{"formula": "clean copper (111) versus OH-terminated amorphous SiO2 (4.1 OH/nm²)", "case": "initial uptake of tetrakis(tert-butoxo)hafnium after the inhibitor trimethoxy(propyl)silane (100 Pa; a full layer wherever it stays), 10 Pa precursor partial pressure", "xc": "transition-state theory on optB88-vdW//r²SCAN+rVV10 (no better than guessing on published processes)", "remark": "r2SCAN+rVV10 missed its lab check on sticking probabilities; first steps on ideal surfaces, not a film's selectivity; one patch of a glass that a learned potential made; the limits are for a further step that takes 1 s or no time; the slab has a lower form; this approach missed its lab check on selectivity", "lower limit of log10 of the uptake-rate ratio Cu(111)/SiO2 at 250 °C": 43.1, "lower limit of log10 of the uptake-rate ratio Cu(111)/SiO2 at 350 °C": 35.0, "upper limit of log10 of the uptake rate on Cu(111) over that on SiO2 at 250 °C": 46.1, "upper limit of log10 of the uptake rate on Cu(111) over that on SiO2 at 350 °C": 39.4}